Cl₆InLi₂Na [R3, rhombohedral] by MACE-MPA-0 (machine-learned potential) -> lowest zone-centre optic mode frequency (negative when imaginary) 76.44 cm-1